Computed values

HSE06 predicts that MgAl$_{3}$O (Pm$\bar{3}$m) has a calculated energy gap of 0.00 eV. evGW@r²SCAN predicts that CsCu$_{2}$Cl$_{2}$I (P2$_{1}$/m) has a calculated energy gap of 4.18 eV.